Computed values

an isolated pair of neutral F and Fe atoms (lowest electronic state found) was studied in scalar-relativistic r2SCAN, where its E(HOMO) at a distance of 0.9 Å equals -4.14 eV, its E(HOMO) at a distance of 1 Å equals -3.82 eV, its E(HOMO) at a distance of 1.1 Å equals -4.49 eV, its E(HOMO) at a distance of 1.2 Å equals -4.58 eV, its E(HOMO) at a distance of 1.3 Å equals -4.63 eV and its E(HOMO) at a distance of 1.4 Å equals -4.69 eV. Within scalar-relativistic r2SCAN, an isolated pair of neutral Na and Si atoms (lowest electronic state found) is found to have an E(HOMO) at a distance of 0.1 Å of -2.47 eV, an E(HOMO) at a distance of 0.125 Å of -2.64 eV, an E(HOMO) at a distance of 0.15 Å of -2.91 eV, an E(HOMO) at a distance of 0.2 Å of -3.56 eV, an E(HOMO) at a distance of 0.25 Å of -4.16 eV and an E(HOMO) at a distance of 0.3 Å of -4.61 eV.